DFT results

We ran r2SCAN on hexagonal Ti₂VB₆ in P6/mmm, #191 and found that its bulk modulus B is 271 GPa.